We ran DFT-r2SCAN on trigonal Al$_{2}$Ga$_{4}$Au$_{3}$ (20-21) (P-3m1) and found that its specific surface energy is 1.0 J/m². We ran r2SCAN+rVV10 on rhombohedral Ni$_{2}$SiTe$_{4}$ (R-3m) and found that its formation energy from the elements is -0.2 eV atom⁻¹. When monoclinic Pd$_{2}$NbYSe$_{5}$ (C2/m) is calculated with r2SCAN+rVV10, the magnetic moment is 0.0 Bohr magnetons per atom. When Sr2MoO4 (P21/c) is calculated with r2SCAN+U, the largest local moment is 1.12 μ_B, the magnetic polarization J is 0.23 T and the energy of the lowest non-ferromagnetic order relative to the ferromagnetic state is 2 meV per magnetic atom. We ran DFT-r2SCAN on orthorhombic Re$_{4}$Al$_{6}$La$_{6}$Sr$_{9}$O$_{35}$ (Immm) and found that its magnetic moment is 0.0 Bohr magnetons per atom. When Ti2OsO6 (Pmn21) is calculated with r2SCAN+U, the formation energy from the elements is -2.6 eV atom⁻¹. We ran r2SCAN+rVV10 on monoclinic SnNiSb$_{2}$S$_{6}$ (P2$_{1}$/c) and found that its average volume per atom is 22 Å³ per atom. When orthorhombic Sn$_{2}$AuCu$_{5}$ (201) (Pmm2) is calculated with DFT-r2SCAN, the specific surface energy is 0.9 J/m². When Tl6Se2S (P31m) is calculated with HSE06+D3, the formation energy from the elements is -0.4 eV atom⁻¹. When hexagonal ordered CoGa$_{0.5}$Al$_{0.5}$ (P-6m2) is calculated with DFT-r2SCAN, the magnetic moment is 0.0 Bohr magnetons per atom. We ran r2SCAN+rVV10 on rhombohedral Zr$_{3}$KF$_{13}$ (R-3m) and found that its average volume per atom is 14 Å³ per atom. When monoclinic Ge$_{3}$As$_{2}$Se$_{3}$ (C2) is calculated with r2SCAN+rVV10, the formation energy from the elements is -0.2 eV atom⁻¹. When orthorhombic Al$_{2}$SrSiO$_{3}$N$_{2}$ (P2$_{1}$2$_{1}$2$_{1}$) is calculated with DFT-r2SCAN, the magnetic moment is 0.0 Bohr magnetons per atom. When tetragonal Fe$_{8}$Nb$_{3}$Zr (I-42d) is calculated with DFT-r2SCAN, the formation energy from the elements is -0.1 eV atom⁻¹. When monoclinic NiCuCaTe$_{3}$ (Pm) is calculated with DFT-r2SCAN, the mass per unit volume is 5.55 g cm⁻³, the decomposition energy (negative if stable) is 82 meV atom⁻¹, the E$_{coh}$ is 3.58 eV atom⁻¹ and the density of states at the Fermi level is 0.39 per eV per atom. When Hf4NbC5 (R-3m) is calculated with DFT-r2SCAN, the mass per unit volume is 11.78 g cm⁻³, the decomposition energy (negative if stable) is 7 meV atom⁻¹, the E$_{coh}$ is 8.00 eV atom⁻¹ and the density of states at the Fermi level is 0.21 per eV per atom. We ran r2SCAN+U on Ni2SiO4 (Imma) and found that its formation energy from the elements is -2.0 eV atom⁻¹. Experimentally, Ni2SiO4 (olivine, Pnma) has a formation enthalpy of -1405.2 kJ/mol (298.15 K). We ran DFT-r2SCAN on monoclinic GaScO$_{2}$ (P2$_{1}$/c) and found that its formation energy from the elements is -2.8 eV atom⁻¹. When cubic InTiPd$_{2}$ (110) (Fm-3m) is calculated with DFT-r2SCAN, the workfunction is 4.3 eV. We ran DFT-r2SCAN on hexagonal aluminum fluoride (P6$_{3}$22) and found that its formation energy from the elements is -3.8 eV atom⁻¹. Experiment gives AlF3 (R-3c) a formation enthalpy of -1504 kJ/mol (298 K). We ran DFT-r2SCAN on Li14Rh3Be2H11 (I4mm) and found that its weight fraction released as H$_{2}$ in the first step is 2.55 %. We ran DFT-r2SCAN on orthorhombic Ga$_{3}$Hf$_{2}$ (Fdd2) and found that its magnetic moment is 0.0 Bohr magnetons per atom. We ran r2SCAN+U on triclinic KFe$_{2}$Ge$_{4}$O$_{12}$H (P-1) and found that its magnetic moment is 0.0 Bohr magnetons per atom. When orthorhombic HfAg$_{2}$GeO$_{5}$ (Pna2$_{1}$) is calculated with r2SCAN+rVV10, the theoretical min. direct gap is 1.60 eV.